First-principles data

r2SCAN meta-GGA run on an O vacancy with added S near the interface of amorphous HfO2 on amorphous In2O3, 5.4 Å into the amorphous HfO2 from interface 1 (remark: one site in one model; shallow levels aren't counted; the defect moves or rebonds away from this site; includes a wider rearrangement of the stack; a more oxidized form may be more stable; its depth differs with its charge) finished: stable charge across the gap of amorphous In2O3 = 6 e